amorphous HfO2 with 6.7 OH per nm², reaction O-H* + HfCpCl3 → O-HfCl3* + CpH (HfCpCl3 = trichloro(cyclopentadienyl)hafnium) at a full inhibitor layer of butanethiol (bound by BuSH + OH* → C4H9S* + H2O; 3.3 per nm²), less one molecule per cell,, 1.19 nm² cell, gas at 10 Pa by transition-state theory on ωB97M-V//r2SCAN+rVV10 (remark: not checked against measurements; one patch of a glass that a learned potential made; with estimated vibrations) → log k (base 10, k in s⁻¹) for the surface reaction from the adsorbed state at 250 °C -4.3
distorted bare cubic TaN(100) surface, reaction pyridine → C5H4N* + H* (by C-H scission, with the H going to the surface's N), 1.54 nm² cell, gas at 10 Pa by transition-state theory on optB88-vdW//r2SCAN+rVV10 (remark: r2SCAN+rVV10 missed its lab check on sticking probabilities; a structure isn't fully relaxed; its electronic state is in doubt; the ideal slab's distortion is peculiar to this cell; the product can fall back, so it assumes a further step that takes 1 s; with estimated vibrations) → log10 of the site-normalised net rate (s⁻¹) at 150 °C, parallel reactions not considered -10.3, log10 of the site-normalised net rate (s⁻¹) at 250 °C, parallel reactions not considered -8.2, log10 of the site-normalised net rate (s⁻¹) at 350 °C, parallel reactions not considered -6.7, log10 of the site-normalised net rate (s⁻¹) at 450 °C, parallel reactions not considered -5.7
clean TiN (100) facet, reaction [C6H6N]* + WCl5 → Cl* + [C6H6N]WCl4 at a full inhibitor layer of aniline (bound by aniline → C6H6N* + ½ H2; 4.5 per nm²), 1.78 nm² cell by r2SCAN+rVV10 (remark: not checked against measurements; from a constrained structure, not a true saddle; the top may be a constrained point on the way into the layer) → saddle-point energy relative to the isolated reactants 0.87 eV
bare cobalt(0001), reaction C4H10O3P* + H2 → BuPO3H2 + H* at a full inhibitor layer of butylphosphonic acid (bound by BuPO3H2 → PC4H10O3* + ½ H2; 5.4 per nm²), 1.47 nm² cell by r2SCAN+rVV10 → d$_{TS}$(H–O) of the bond formed in the reaction 1.20 Å, H-H distance at the transition state, for a bond that the reaction breaks 1.09 Å, O-Co interatomic distance at the TS geometry (shorter of two bonds broken in the reaction) 2.05 Å, longer of the two scissile O–Co bond lengths in the TS geometry 2.21 Å, lower bound on the imaginary frequency along the reaction coordinate at the transition state 986 cm-1, ZPE correction to E$_{TS}$ (reference: separated reactants) 0.05 eV
a-Al$_2$O$_3$ (7.2 OH/nm²) bearing O-Ru(EtCp)* formed by O-H* + Ru(EtCp)(NC4H4) → O-Ru(EtCp)* + C4H4NH, reaction Ru(EtCp)* + H2 → RuH(EtCp)* + H* (with that H on an atom that held the fragment), 1.11 nm² cell, gas at 10 Pa by transition-state theory on r2SCAN+rVV10 (remark: not checked against measurements; one patch of a glass that a learned potential made; the precursor's own reaction is doubtful; the reference surface relaxed to a lower form; the slab has a lower form) → activation energy of the reaction from the adsorbed state, from the local Arrhenius slope at 250 °C 1.03 eV, log10 of the first-order pre-exponential factor for reaction of the adsorbed species in s⁻¹ at 250 °C 13.1, log k (base 10, k in s⁻¹) for the surface reaction from the adsorbed state at 250 °C 3.2, lg(r$_f$ / s⁻¹) per site, reverse reaction excluded, T = 250 °C -5.3
Cl-terminated α-cristobalite SiO$_2$(101) (4.9 Cl/nm²), reaction RuCp2 → Ru(C5H5)* + C5H5* (opening one of the surface's Si-O bonds; RuCp2 = bis(cyclopentadienyl)ruthenium), 1.63 nm² cell by ωB97M-V//r2SCAN+rVV10 (remark: r2SCAN+rVV10 missed its lab check on barriers; other bonds change too) → activation energy E$_a$ referenced to the adsorbed state 5.83 eV, saddle-point energy relative to the isolated reactants 5.25 eV
bare tungsten(110), reaction C5H14NSi* → CH2* + C4H12NSi* at a full inhibitor layer of (dimethylamino)trimethylsilane (bound by SiMe3(NMe2) → SiC5H14N* + ½ H2; 2.0 per nm²), 1.48 nm² cell by r2SCAN+rVV10 → Bader net atomic charge of the reacting W at the saddle point 0.28 e, Bader net atomic charge of the reacting Si at the saddle point 2.54 e, Bader net atomic charge of the reacting C at the saddle point -1.14 e, Bader net atomic charge of the reacting N at the saddle point -1.45 e
bare ruthenium(10$\bar{1}$0), HfCl4 adsorbed on a full inhibitor layer of aniline (bound by aniline → C6H6N* + ½ H2; 3.3 per nm²), less one molecule per cell,, 0.92 nm² cell by transition-state theory on rev-vdW-DF2//r2SCAN+rVV10 (remark: not checked against measurements; its electronic state is in doubt; r2SCAN+rVV10's magnetism here may be an artefact; with estimated vibrations) → Arrhenius activation energy of molecular desorption at 250 °C 1.37 eV, log10 k$_{des}$ (k$_{des}$ in s⁻¹) for desorption of the intact molecule at 150 °C 1.5, log10 k$_{des}$ (k$_{des}$ in s⁻¹) for desorption of the intact molecule at 250 °C 4.7, log10 k$_{des}$ (k$_{des}$ in s⁻¹) for desorption of the intact molecule at 350 °C 6.8
bare rhodium(111), bis(ethylcyclopentadienyl)ruthenium adsorbed on a full inhibitor layer of aniline (bound by aniline → C6H6N* + ½ H2; 3.0 per nm²), less one molecule per cell,, 0.99 nm² cell by transition-state theory on optB88-vdW//r2SCAN+rVV10 (remark: not checked against measurements; its electronic state is in doubt; r2SCAN+rVV10's magnetism here may be an artefact; with estimated vibrations) → Arrhenius activation energy of molecular desorption at 250 °C 1.12 eV, log10 k$_{des}$ (k$_{des}$ in s⁻¹) for desorption of the intact molecule at 150 °C 4.9, log10 k$_{des}$ (k$_{des}$ in s⁻¹) for desorption of the intact molecule at 250 °C 7.5, log10 k$_{des}$ (k$_{des}$ in s⁻¹) for desorption of the intact molecule at 350 °C 9.2
amorphous Si$_3$N$_4$, surface groups: 4.3 NH$_2$/nm² + 4.3 NH/nm², (cyclopentadienyl)tris(dimethylamido)hafnium adsorbed on a full inhibitor layer of butanoic acid (bound by nPrCOOH + NH2* → C4H7O2* + NH3; 4.3 per nm²), less one molecule per cell,, 1.16 nm² cell by rev-vdW-DF2//r2SCAN+rVV10 (remark: not checked against measurements; one patch of a glass that a learned potential made; the slab has a lower form) → molecular ΔE$_{ads}$ (negative for binding) -0.74 eV
dimerized Si(100)-(2×1) slab bearing one OH per dimer along one side of the row and one H per dimer along the other, MoCl5 adsorbed, 1.18 nm² cell by r2SCAN+rVV10 (remark: a lower, reacted state exists; includes a surface proton's move) → Δμ$_z$ of the cell on adsorption, with z along the outward normal and positive meaning positive end outward -0.92 e Å, vibrational zero-point term in the adsorption energy 0.00 eV, molar entropy of adsorption (harmonic) at 250 °C and 1 bar -216 J/(mol K)
amorphous MoO$_3$ slab with a surface OH density of 4.1 per nm², modeling the native oxide on molybdenum, H2 adsorbed on a full inhibitor layer of butylphosphonic acid (bound by BuPO3H2 + OH* → PC4H10O3* + H2O; 3.4 per nm²), 1.46 nm² cell by optB88-vdW//r2SCAN+rVV10 (remark: r2SCAN+rVV10 missed its lab check on layers' densities and losses; one patch of a glass that a learned potential made; the reference surface relaxed to a lower form) → molecular ΔE$_{ads}$ (negative for binding) -0.11 eV